Computed values

Mg on Si's site next to a vacancy of N in beta-Si3N4 (space group P63/m) (on the N site with 3 Si neighbours at a mean 1.74 Å, net spin 1 μB at charge -2 and 0 μB at charge -3) was studied in DD-r2SCAN (remark: the pair isn't bound at some charges), where its total mass-weighted distortion ΔQ (-2/-3) equals 1.40 amu^½ Å and its largest atom displacement on changing charge state, -2/-3 equals 0.12 Å.
Li on Hf's site in monoclinic HfO2 (space group P21/c) (net spin 2 μB at charge +1 and 1 μB at charge 0) was studied in HISS (remark: the same atoms are lower as another defect), where its total mass-weighted distortion ΔQ (+1/0) equals 2.95 amu^½ Å and its largest atom displacement on changing charge state, +1/0 equals 0.46 Å.
Within HSE06, a pair made of arsenic at the silicon position and a vacancy on the oxygen sublattice in alpha-quartz silica (space group P3₂21) (net spin 1 μB at charge +2 and 0 μB at charge +1, in a metastable form at charge +2) is found to have a total mass-weighted distortion ΔQ (+2/+1) of 3.11 amu^½ Å and a largest atom displacement on changing charge state, +2/+1 of 0.31 Å.
an O dangling bond (backed by one Si) near the interface of SiO2 on Si(001) (model 3) (5.4 Å into the amorphous SiO2 from interface 1) was studied in HSE06 (remark: one site in one model; one charge is only metastable; this method missed its lab check), where its mass-weighted distortion ΔQ (0/-1) equals 2.4 amu^½ Å.
Within HSE06, a near-interface V_O at the cation-terminated In₀.₅Ga₀.₅As(001)/Al₂O₃ interface (5.8 Å into the amorphous Al2O3 from interface 2, the lower cation-terminated (001) face of In0.5Ga0.5As against Al2O3, at a site bonded to 3 Al) (remark: one site in one model; one charge is only metastable; a nearby site is lower; a lower state of another sort isn't counted; not converged with the cell's size; a lower structure may be missing; this method missed its lab check; includes rebonding) is found to have a mass-weighted distortion ΔQ (+2/+1) of 12.7 amu^½ Å.
A molybdenum interstitial in 4H-silicon carbide (space group P6₃mc) (net spin 1 μB at charge +1 and 0 μB at charge 0) was studied in r2SCAN, where its total mass-weighted distortion ΔQ (+1/0) equals 1.10 amu^½ Å and its largest atom displacement on changing charge state, +1/0 equals 0.08 Å.
Platinum at the hafnium position in HZO (HfZrO₄) (space group Pc) (net spin 0 μB at charge -2 and 1 μB at charge -3, in a metastable form at charge -2) was studied in HISS (remark: it has rearranged away from the named sites; one charge is never the lowest (negative U)), where its total mass-weighted distortion ΔQ (-2/-3) equals 3.88 amu^½ Å and its largest atom displacement on changing charge state, -2/-3 equals 0.52 Å.
Within HISS, a pair made of a vacancy on the gallium sublattice and a vacancy on the nitrogen sublattice in wurtzite gallium nitride (net spin 1 μB at charge +1 and 0 μB at charge 0) is found to have a total mass-weighted distortion ΔQ (+1/0) of 1.78 amu^½ Å and a largest atom displacement on changing charge state, +1/0 of 0.11 Å.
Ge on Si's site next to a vacancy of Si in diamond cubic Si (space group Fd-3m) (net spin 0 μB at charge 0 and 1 μB at charge -1, in a metastable form at charge -1) was studied in HSE06 (remark: the spin is unsure), where its total mass-weighted distortion ΔQ (0/-1) equals 3.06 amu^½ Å and its largest atom displacement on changing charge state, 0/-1 equals 0.24 Å.
Within HISS, a pair made of gallium at the silicon position and a vacancy on the silicon sublattice in zinc-blende SiGe (an ordered alloy, net spin 1 μB at charge -2 and 0 μB at charge -3) (remark: the same atoms are lower as another defect; the pair isn't bound at some charges) is found to have a total mass-weighted distortion ΔQ (-2/-3) of 2.38 amu^½ Å and a largest atom displacement on changing charge state, -2/-3 of 0.13 Å.
Within HSE06, Os on Al's site in α-Al2O3 (space group R-3c) (net spin 3 μB at charge +2 and 2 μB at charge +1) is found to have a total mass-weighted distortion ΔQ (+2/+1) of 0.96 amu^½ Å and a largest atom displacement on changing charge state, +2/+1 of 0.08 Å.
Within HSE06, P on O's site in InGaZnO4 (space group P2/m) (with its cations ordered, on the O site with 3 In + 1 Zn neighbours at a mean 2.12 Å, net spin 0 μB at charge +7 and 1 μB at charge +6, in a metastable form at charge +7) (remark: it has rearranged away from the named sites; one charge is never the lowest (negative U); an unsure charge correction) is found to have a total mass-weighted distortion ΔQ (+7/+6) of 10.47 amu^½ Å and a largest atom displacement on changing charge state, +7/+6 of 0.71 Å.
Within HSE06, HfO₂/Si(001) interface with a nearby oxygen vacancy (5.3 Å into the amorphous HfO2 from interface 1, the upper (001) face of Si against HfO2, at a site bonded to 3 Hf) (remark: one site in one model; one charge is only metastable; the glass itself may hold the carrier; the defect moves or rebonds away from this site; not converged with the cell's size; a lower structure may be missing; this method missed its lab check; includes rebonding) is found to have a mass-weighted distortion ΔQ (+2/0) of 14.3 amu^½ Å.
Within r2SCAN, a vacancy on the oxygen sublattice in β-gallium oxide (space group C2/m) (on the O site with 3 Ga neighbours at a mean 1.87 Å, net spin 1 μB at charge +1 and 0 μB at charge 0, in a metastable form at charge +1) (remark: one charge is never the lowest (negative U)) is found to have a total mass-weighted distortion ΔQ (+1/0) of 3.33 amu^½ Å and a largest atom displacement on changing charge state, +1/0 of 0.24 Å.
Within r2SCAN, osmium at the zirconium position in monoclinic zirconia (space group P2₁/c) (net spin 2 μB at charge 0 and 1 μB at charge -1) is found to have a total mass-weighted distortion ΔQ (0/-1) of 1.41 amu^½ Å and a largest atom displacement on changing charge state, 0/-1 of 0.14 Å.
an O vacancy near the interface of Al2O3 on Si(001) (5.4 Å into the amorphous Al2O3 from interface 1, the upper (001) face of Si against Al2O3, at a site bonded to 4 Al) was studied in HSE06 (remark: one site in one model; one charge is only metastable; not converged with the cell's size; a lower structure may be missing; this method missed its lab check; includes rebonding), where its mass-weighted distortion ΔQ (+2/0) equals 13.2 amu^½ Å.